Calculated properties

Ge1 O4 Zn2 (I-42d, tetragonal) / evGW0 / calculated band gap 5.07 eV [expt.: Ge1 O4 Zn2 (R-3): band gap = 4.9 eV (300 K)]